1. C₃Hf₆N₂O [P1̄], V_C⁰ center (site 2 of 2), simulation box of 36 atoms: r2SCAN+D3(BJ)+SOC DOS near EF (about ±0.4 eV) 0.272 states/eV per atom
2. GeMoSi [P4/nmm]: MS1 DOS near EF (about ±0.4 eV) 0.128 states/eV per atom
3. Ti4WIn3 [P4/mmm], neutral W-on-Ti antisite (12-fold site), 32-atom cell: r²SCAN DOS near EF (about ±0.4 eV) 0.713 states/eV per atom
4. Sc3Co2Al4 [P-6], neutral Al-on-Sc antisite, 27-atom cell: LDA (VWN) DOS near EF (about ±0.4 eV) 0.619 states/eV per atom, spin polarisation near the Fermi level -3.41 %, total magnetic moment per cell 0.684 μ_B, maximum local spin moment 0.229 μ_B